trigonal Cu2 S1 Sb1 (No. 164) by DFT-r2SCAN -> ΔH_f 0.02 eV/atom
AlGeTe (P63mc) by the study of doping limits (r²SCAN+rVV10, against HSE06's band edges) -> n-type doping limit below the CBM -0.05 eV, p-type pinning energy relative to the VBM -0.73 eV
orthorhombic Mg4 Ni1 O5 (No. 43), ion: Mg, by: vacancy, directions: 1 by a learned potential (on structures that it relaxed and DFT didn't) -> activation energy for magnesium migration by the vacancy mechanism along the most favourable path, from a machine-learned interatomic potential 0.14 eV
tetragonal Li1 P1 V1 (No. 129) by DFT-r2SCAN -> V/N 14.9 Å^3/atom
monoclinic Ir1 Te3 Zr5 (No. 12) by DFT-r2SCAN -> net magnetization 0.00 μB per atom
CaSnTe2 (R-3m) by r²SCAN+rVV10 -> calculated minimum direct band gap 0.90 eV
Mg4NiRh6As6 (I-4m2) by DFT-r2SCAN -> net magnetization 0.00 μB per atom
orthorhombic Ac1 Ge2 Ru2 (No. 62) by DFT-r2SCAN -> bulk elastic modulus 120 GPa